First-principles data

[PET-MAD-S 1.6 (machine-learned potential)] ZrTiSiGe [#11] (remark: without LO-TO splitting): ω_max(Γ) = 354 cm-1
[DFT (PBEsol)] LuReNiAl [#216] (remark: without LO-TO splitting): ω_max(Γ) = 278 cm-1